First-principles data

| formula | space group | system | functional | calculated bandgap energy [eV] | expt. |
|---|---|---|---|---|---|
| tetragonal Cs2AgCl7 | I4/mmm | +1.6% [001] uniaxial strain | r2SCAN | 1.11 | - |
| orthorhombic In3SbP2As2 | Amm2 | lattice fixed to that of In3GaP2As2 | HSE06 | 0.00 | - |
| rhombohedral Cu2Zn3O5 | R3m | lattice fixed to that of Cd2Zn3O5 | HSEsol | 0.00 | - |
| orthorhombic CaO2 (calcium peroxide) | Cmcm | - | AM05 | 2.39 | - |
| alpha-silver gallium oxide | - | under biaxial strain of -3% in the (0001) plane | LAK | 1.20 | unstrained AgGaO2 (α, delafossite, R-3m): band gap = 2.38 eV |
| tetragonal Rb2TeBr4 | I4/mmm | lattice fixed to that of Rb2SeBr4 | HSE06 | 2.78 | - |
| tetragonal CaO (quicklime) | P42/mnm | - | LDA | 2.93 | CaO (Fm-3m): band gap = 7.03 eV |
| α-tin monosulfide | - | (010) plane strained biaxially by +2.4%, remaining dimensions unchanged | HSE06 | 1.59 | unstrained SnS (orthorhombic, Pnma): band gap = 1.08 eV (single crystal, 300 K, indirect, optical absorption) |
| tetragonal Ba2SbZnN | P4/mmm | - | HISS | 0.00 | - |
| hexagonal CuAlS2 (copper aluminum disulfide) | P63/mmc | - | r²SCANh | 2.40 | CuAlS2 (chalcopyrite, I-42d): band gap = 3.5 eV |
| hexagonal SrIn2P2 | P63/mmc | - | evGW@r²SCAN | 1.07 | - |
| tetragonal LuOI (lutetium oxyiodide) | P4/nmm | lattice fixed to that of LaOI | rev-vdW-DF2 | 2.86 | - |
| hexagonal BaZnOPo | P63mc | - | r²SCAN+rVV10 | 1.50 | - |
| Ca2AuIn3 | Cm | - | r²SCAN+SOC | 0.00 | - |
| tetragonal ordered LiCl0.5I0.5 | I-42d | under biaxial strain of +1.5% in the (001) plane | evGW0@PBEsol | 6.78 | - |
| KMg4Sb3 | P4/mmm | - | LC-ωPBE | 5.11 | - |
| trigonal AuNiSb2 | P-3m1 | - | PBEsol+DMFT | 0.00 | - |
| orthorhombic ordered Hf2.5Ti0.5In | C222 | - | r2SCAN | 0.00 | - |
| Si2C | I-4m2 | on the lattice of Ge2C | r²SCAN+rVV10 | 0.35 | - |
| tetragonal Hf4Ni | I4/m | 6 GPa | HSE06 | 0.00 | - |
| tetragonal TaNi2B2 | I4/mmm | - | HSE06 | 0.00 | - |
| SnSe | Cmc21 | - | r2SCAN | 0.73 | SnSe (phase not stated): band gap = 0.9 eV (indirect, bulk) |
| hexagonal Na2AgCuSe2 | P-6m2 | - | PBEsol | 0.00 | - |
| tetragonal BaSr3Pd | I4mm | - | r2SCAN | 0.00 | - |